DFT results

zinc-blende cobalt mononitride | rMS-RPBEl | cell volume per atom 9.5 Å³/atom
Cr₆GaP (space group Pm3̄) | PBEsol | formation energy -0.27 eV per atom